Computed values

compound  case  functional  remark  result
PH3 on clean W(110)  molecular adsorption, coverage 0.88 nm⁻²  r²SCAN+rVV10  at best metastable, as a reacted form is lower in r2SCAN+rVV10  E_def,surf 0.07 eV; adsorbate strain energy (distortion/interaction analysis) 0.03 eV; interaction energy of the deformed adsorbate and surface -1.67 eV; nonlocal correlation contribution to the adsorption energy (dispersion) -0.23 eV; zero-point energy change upon adsorption (ΔZPE) 0.08 eV; maximum adsorbate vibrational wavenumber (harmonic approximation) 2388 1/cm
WF6 adsorbed on 4H-SiC(0001), with one H on each top Si atom  coverage 1.02 per nm², intact  r²SCAN+rVV10  -  E_def,surf 0.00 eV; adsorbate strain energy (distortion/interaction analysis) 0.00 eV; interaction energy of the deformed adsorbate and surface -0.22 eV; nonlocal correlation contribution to the adsorption energy (dispersion) -0.18 eV
W(CO)6 adsorbed on α-quartz SiO2(0001) with 9.7 geminal silanols per nm²  coverage 0.70 per nm², intact  r²SCAN+rVV10  -  E_def,surf 0.02 eV; adsorbate strain energy (distortion/interaction analysis) 0.00 eV; interaction energy of the deformed adsorbate and surface -0.63 eV; nonlocal correlation contribution to the adsorption energy (dispersion) -0.38 eV
MoCl5 precursor or reactant on a fluorinated monoclinic ZrO2(-111) surface with 18.0 fluorine atoms per nm²  molecular adsorption, coverage 0.75 nm⁻²  r²SCAN+rVV10  the surface is metastable, as it has a lower form; a bond of the surface opens  E_def,surf 1.96 eV; adsorbate strain energy (distortion/interaction analysis) 1.22 eV; interaction energy of the deformed adsorbate and surface -4.04 eV; nonlocal correlation contribution to the adsorption energy (dispersion) -0.56 eV; zero-point energy change upon adsorption (ΔZPE) 0.04 eV; maximum adsorbate vibrational wavenumber (harmonic approximation) 442 1/cm
SiMe4 adsorbed on Ge(100)-(2×1), with one Cl on each dimer atom  molecular adsorption, coverage 0.78 nm⁻²  r²SCAN+rVV10  -  E_def,surf 0.00 eV; adsorbate strain energy (distortion/interaction analysis) 0.00 eV; interaction energy of the deformed adsorbate and surface -0.28 eV; nonlocal correlation contribution to the adsorption energy (dispersion) -0.21 eV
trifluoroacetylacetone (enol) adsorbed on bare Ru(0001)  molecular adsorption, coverage 0.99 nm⁻²  r²SCAN+rVV10  -  E_def,surf 0.24 eV; adsorbate strain energy (distortion/interaction analysis) 2.52 eV; interaction energy of the deformed adsorbate and surface -5.24 eV; nonlocal correlation contribution to the adsorption energy (dispersion) -0.84 eV
thiophene adsorbed on β-Si3N4(0001) with 6.0 NH2 and 6.0 NH per nm²  molecular adsorption, coverage 0.67 nm⁻²  r²SCAN+rVV10  -  E_def,surf 0.02 eV; adsorbate strain energy (distortion/interaction analysis) 0.00 eV; interaction energy of the deformed adsorbate and surface -0.43 eV; nonlocal correlation contribution to the adsorption energy (dispersion) -0.25 eV
WF6 adsorbed on Ir(111), with a quarter layer of O in fcc hollows (2×2)  coverage 0.98 per nm², intact  r²SCAN+rVV10  partly dissociated, with a bond stretched by over 18%; a bond of the surface opens  E_def,surf 2.03 eV; adsorbate strain energy (distortion/interaction analysis) 5.19 eV; interaction energy of the deformed adsorbate and surface -8.20 eV; nonlocal correlation contribution to the adsorption energy (dispersion) -0.48 eV
adsorbed SiH4 on clean IrO2(110)  molecular adsorption, coverage 0.83 nm⁻²  r²SCAN+rVV10  the thin slab distorts; at best metastable, as a reacted form is lower in r2SCAN+rVV10  E_def,surf 0.34 eV; adsorbate strain energy (distortion/interaction analysis) 0.91 eV; interaction energy of the deformed adsorbate and surface -2.89 eV; nonlocal correlation contribution to the adsorption energy (dispersion) -0.27 eV; zero-point energy change upon adsorption (ΔZPE) 0.10 eV; maximum adsorbate vibrational wavenumber (harmonic approximation) 2289 1/cm
NiCp2 adsorbed on a free monolayer of MoS2  molecular adsorption, coverage 0.72 nm⁻²  r²SCAN+rVV10  -  E_def,surf 0.00 eV; adsorbate strain energy (distortion/interaction analysis) 0.00 eV; interaction energy of the deformed adsorbate and surface -0.56 eV; nonlocal correlation contribution to the adsorption energy (dispersion) -0.37 eV
SOCl2/NiSi(010), clean surface, Pnma setting (b shortest)  molecular adsorption, coverage 0.89 nm⁻²  r²SCAN+rVV10  the thin slab distorts; the surface is metastable, as it has a lower form; at best metastable, as a reacted form is lower in r2SCAN+rVV10  E_def,surf 0.31 eV; adsorbate strain energy (distortion/interaction analysis) 2.29 eV; interaction energy of the deformed adsorbate and surface -6.43 eV; nonlocal correlation contribution to the adsorption energy (dispersion) -0.45 eV; zero-point energy change upon adsorption (ΔZPE) 0.01 eV; maximum adsorbate vibrational wavenumber (harmonic approximation) 847 1/cm
HfCl4 adsorbed on the hydroxylated monoclinic HfO2 (-111) surface (2.3 terminal OH/nm² and 2.3 bridging OH/nm²)  molecular adsorption, coverage 0.76 nm⁻²  r²SCAN+rVV10  partly dissociated, with a bond stretched by over 18%; at best metastable, as a reacted form is lower in r2SCAN+rVV10; a bond of the surface opens  E_def,surf 2.78 eV; adsorbate strain energy (distortion/interaction analysis) 3.35 eV; interaction energy of the deformed adsorbate and surface -9.31 eV; nonlocal correlation contribution to the adsorption energy (dispersion) -0.61 eV; zero-point energy change upon adsorption (ΔZPE) 0.03 eV; maximum adsorbate vibrational wavenumber (harmonic approximation) 359 1/cm
GaMe3 adsorbed on bare Co(0001)  coverage 1.19 per nm², intact  r²SCAN+rVV10  at best metastable, as a reacted form is lower in r2SCAN+rVV10  E_def,surf 0.14 eV; adsorbate strain energy (distortion/interaction analysis) 0.76 eV; interaction energy of the deformed adsorbate and surface -2.12 eV; nonlocal correlation contribution to the adsorption energy (dispersion) -0.55 eV
Hf(MeCp)2Me(OMe) adsorbed on bare Cu2O(111)  molecular adsorption, coverage 0.81 nm⁻²  r²SCAN+rVV10  at best metastable, as a reacted form is lower in r2SCAN+rVV10  E_def,surf 0.96 eV; adsorbate strain energy (distortion/interaction analysis) 2.27 eV; interaction energy of the deformed adsorbate and surface -5.38 eV; nonlocal correlation contribution to the adsorption energy (dispersion) -1.08 eV
bis(N,N'-diisopropylacetamidinato)manganese adsorbed on hydroxylated α-Al2O3(0001), with 15.3 bridging OH per nm²  molecular adsorption, coverage 0.73 nm⁻²  r²SCAN+rVV10  -  E_def,surf 0.05 eV; adsorbate strain energy (distortion/interaction analysis) 0.13 eV; interaction energy of the deformed adsorbate and surface -1.41 eV; nonlocal correlation contribution to the adsorption energy (dispersion) -0.90 eV
tBuNH2 adsorbed on bare Mo(110)  molecular adsorption, coverage 0.89 nm⁻²  r²SCAN+rVV10  -  E_def,surf 0.10 eV; adsorbate strain energy (distortion/interaction analysis) 0.07 eV; interaction energy of the deformed adsorbate and surface -1.66 eV; nonlocal correlation contribution to the adsorption energy (dispersion) -0.46 eV
SF4 on clean Cu(111)  molecular adsorption, coverage 1.14 nm⁻²  r²SCAN+rVV10  -  E_def,surf 0.02 eV; adsorbate strain energy (distortion/interaction analysis) 0.04 eV; interaction energy of the deformed adsorbate and surface -0.51 eV; nonlocal correlation contribution to the adsorption energy (dispersion) -0.32 eV; zero-point energy change upon adsorption (ΔZPE) 0.00 eV; maximum adsorbate vibrational wavenumber (harmonic approximation) 769 1/cm
SiH4 adsorbate on hexagonal La2O3(0001) bearing 10.0 OH per nm² from hydroxylation  molecular adsorption, coverage 0.83 nm⁻²  r²SCAN+rVV10  one of several forms of this termination; the surface is metastable, as it has a lower form  E_def,surf 0.35 eV; adsorbate strain energy (distortion/interaction analysis) 0.65 eV; interaction energy of the deformed adsorbate and surface -1.39 eV; nonlocal correlation contribution to the adsorption energy (dispersion) -0.18 eV; zero-point energy change upon adsorption (ΔZPE) 0.07 eV; maximum adsorbate vibrational wavenumber (harmonic approximation) 2100 1/cm
SiH2Cl2 adsorption complex on hydroxylated rutile SnO2(110) (4.7 terminal OH/nm², 4.7 bridging OH/nm²)  molecular adsorption, coverage 0.78 nm⁻²  r²SCAN+rVV10  -  E_def,surf 0.00 eV; adsorbate strain energy (distortion/interaction analysis) 0.00 eV; interaction energy of the deformed adsorbate and surface -0.44 eV; nonlocal correlation contribution to the adsorption energy (dispersion) -0.29 eV; zero-point energy change upon adsorption (ΔZPE) 0.02 eV; maximum adsorbate vibrational wavenumber (harmonic approximation) 2307 1/cm
InMe3 adsorbed on Si0.5Ge0.5(100)-(2×1), with one H on each dimer atom  molecular adsorption, coverage 0.82 nm⁻²  r²SCAN+rVV10  one random arrangement of the alloy; at best metastable, as a reacted form is lower in r2SCAN+rVV10  E_def,surf 0.02 eV; adsorbate strain energy (distortion/interaction analysis) 0.01 eV; interaction energy of the deformed adsorbate and surface -0.57 eV; nonlocal correlation contribution to the adsorption energy (dispersion) -0.32 eV
aniline adsorbed on chlorinated rutile TiO2(110), with 2.6 terminal Cl and 2.6 bridging Cl per nm²  molecular adsorption, coverage 0.87 nm⁻²  r²SCAN+rVV10  -  E_def,surf 0.43 eV; adsorbate strain energy (distortion/interaction analysis) 0.09 eV; interaction energy of the deformed adsorbate and surface -2.21 eV; nonlocal correlation contribution to the adsorption energy (dispersion) -0.53 eV
AlCl3/β-Ga2O3(010) adsorption system, bare surface  molecular adsorption, coverage 0.73 nm⁻²  r²SCAN+rVV10  the surface is metastable, as it has a lower form; at best metastable, as a reacted form is lower in r2SCAN+rVV10  E_def,surf 1.76 eV; adsorbate strain energy (distortion/interaction analysis) 2.63 eV; interaction energy of the deformed adsorbate and surface -8.03 eV; nonlocal correlation contribution to the adsorption energy (dispersion) -0.46 eV; zero-point energy change upon adsorption (ΔZPE) 0.05 eV; maximum adsorbate vibrational wavenumber (harmonic approximation) 700 1/cm
Al(NMe2)3 adsorbed on bare RuAl(110)  molecular adsorption, coverage 1.00 nm⁻²  r²SCAN+rVV10  -  E_def,surf 0.37 eV; adsorbate strain energy (distortion/interaction analysis) 1.85 eV; interaction energy of the deformed adsorbate and surface -5.47 eV; nonlocal correlation contribution to the adsorption energy (dispersion) -1.00 eV
O3 on a GaN(0001) slab with NH2 on three out of four top Ga atoms and NH3 on the others  molecular adsorption, coverage 0.95 nm⁻²  r²SCAN+rVV10  the slab has an unscreened polarization field; at best metastable, as a reacted form is lower in r2SCAN+rVV10  E_def,surf 0.08 eV; adsorbate strain energy (distortion/interaction analysis) 0.04 eV; interaction energy of the deformed adsorbate and surface -0.60 eV; nonlocal correlation contribution to the adsorption energy (dispersion) -0.14 eV; zero-point energy change upon adsorption (ΔZPE) 0.03 eV; maximum adsorbate vibrational wavenumber (harmonic approximation) 1141 1/cm